DFT results

1. L10 PtPd [P4/mmm]: r²SCAN average DOS within approximately ±0.2 eV of the Fermi level 1.811 states/eV per atom
2. CO4Si [#4]: DFT-LDA hole effective mass (harmonic mean over directions) 2.472 m₀
3. K2PtCl6-type Cl6HfRb2: GGA-PBEsol (remark: without LO-TO splitting) highest phonon wavenumber at q = 0 (without LO–TO splitting) 338 cm⁻¹
4. Al5Mo3 [#123]: GGA-PBEsol average DOS within approximately ±0.2 eV of the Fermi level 0.694 states/eV per atom